interstitial H in amorphous InGaZnO4 of low density (4.75 g/cm³), 168-atom sample no. 8, Fermi level at the conduction band minimum, against ½H2 by HISS (remark: a learned potential made the glass; not checked against measurements; includes a lasting rearrangement of the glass) => formation energy at the most stable site (charge -1, as a hydroxyl beside two trapped electrons) -0.85 eV
the aqueous cleavage of the Si-Si bond of Si(SiH3)2(OH)-SiH3 (a cluster model of silicon) by HF, no further explicit waters, etchant at 1 mol/L, direct path with no adduct by PBE0-D3(BJ)/SMD//B3LYP-D4 (remark: this method missed its lab check) => Gibbs energy barrier at 25 °C (largest rise from the reactants or any minimum reached first) 162.9 kJ/mol, log10 of the Eyring rate per bond in s⁻¹ (25 °C, 1 mol/L of etchant) -15.7
one Mo atom on free-standing monolayer 1H-MoS2 with two neighbouring empty S columns by r²SCAN+rVV10 (remark: this method missed its lab check) => binding energy (at its deepest site, against the free atom, positive if bound) 4.87 eV, energy relative to bulk Mo (at its deepest site) 1.12 eV, energy relative to an adatom on the pristine sheet (at its deepest site) -3.69 eV
amorphous HfO$_{2}$ surface bearing 6.7 OH groups per nm², reaction O-H* + Hf(MeCp)2Me2 → O-Hf(MeCp)Me2* + MeCpH (Hf(MeCp)2Me2 = dimethylbis(methylcyclopentadienyl)hafnium) at a full inhibitor layer of (dimethylamino)trimethylsilane (bound by SiMe3(NMe2) + H* → SiC3H9* + C2H7N; 2.5 per nm²), less one molecule per cell,, 1.19 nm² periodic slab, gas held at 10 Pa by transition-state theory on HSE06-D3(BJ)//r²SCAN+rVV10 (remark: not checked against measurements; one patch of a glass that a learned potential made; with estimated vibrations) => log10 of the rate constant of the reaction from the adsorbed state in s⁻¹ (250 °C) -13.8
gas-phase ion-pair formation e⁻ + GaCpMe2 → GaMe2⁺ + Cp⁻ + e⁻ by PBE0-D3(BJ)//ωB97X-D3(BJ) (remark: not checked against measurements) => thermochemical threshold energy at 0 K 7.07 eV
fluorinated α-Al2O3(0001), with 10.2 F per nm², ligand transfer F* + Al(CH3)3 → CH3* + AlF(CH3)2, which hands CH3 to a top Al atom (originally bonded to 2 O and 2 F), 1.37 nm² cell by ωB97M-V//r²SCAN+rVV10 (remark: not checked against measurements; the starting site has a lower form) => adsorption energy before reaction (negative if bound) -1.45 eV, reaction energy (from the separated reactants to the separated products) -0.48 eV, reaction energy (from the separated reactants to the adsorbed products, before desorption) -1.64 eV, desorption energy of the gaseous product 1.16 eV
the gas-phase reaction Si5H12 + NH3 → Si(SiH3)3(NH2) + SiH4 by transition-state theory on ωB97M(2)//PBE0-D3(BJ) (remark: not checked against measurements; the barrier from the reactants' complex may be much higher) => log10 of the rate per molecule in s⁻¹ under 100 Pa of the co-reactant (200 °C) -15.8, log10 of the rate per molecule in s⁻¹ under 100 Pa of the co-reactant (300 °C) -12.3, log10 of the rate per molecule in s⁻¹ under 100 Pa of the co-reactant (400 °C) -9.9
polar orthorhombic (Pca21) HfO2 with Al on 12.5% of the cation sites and compensating vacancies on 3.12% of the O sites, (111) film at -2% biaxial strain, one quasi-random Hf28Al4O62 cell by r²SCAN+rVV10 (remark: a more distorted form of the stress-free polar phase is lower) => density 9.909 g/cm³, effective polar phonon frequency 292 cm-1
the reaction SiBr2I* → SiBrI* + Br* on Si-terminated C54-TiSi2(111) by rev-vdW-DF2 (remark: not checked against measurements) => reaction energy (each species adsorbed separately) -0.05 eV
interstitial F at the coincidence interface of tetragonal MoSi2(110) with N-terminated TiN(111), most stable site, one solute atom per 0.71 nm², matched at 4:9 surface cells, rotated by 0.1°, TiN strained by 0.9% and 0.6% by r2SCAN (remark: an idealized interface, with no sites tried inside the TiN) => shortest F-Si distance from the solute 1.66 Å, Bader charge of the F solute -0.91 e, Voronoi volume of the F solute 14.0 Å³
gas-phase dissociative ionization e⁻ + AlMe(dmae) → Al(dmae)⁺ + CH3 + 2 e⁻, dmae: 2-dimethylaminoethoxo by r²SCAN-D4//ωB97X-D3(BJ) (remark: not checked against measurements) => thermochemical threshold energy at 0 K 8.45 eV
CH2C(CH)C(CH2)O adsorbed on Ru(10-11) by rev-vdW-DF2 (remark: this method missed its lab check) => formation energy (against CH4(g), H2O(g) and H2(g)) 3.71 eV